AbC AbC-stacked parallel SnSe₂-on-HfSe₂ heterobilayer, stacking listed bottom to top, anions in uppercase, layers strained to a common in-plane lattice constant
functional: r2SCAN+rVV10
remark: not checked against measurements
interlayer spacing between the facing atomic planes: 3.134 Å
electrostatic potential step (vacuum above minus below): -30.8 mV
interlayer shear mode of rigid layers: 14.3 cm-1
interlayer breathing mode of rigid layers: 26.7 cm-1
electron transfer from the lower layer to the upper: 1.42 ×10¹² cm⁻²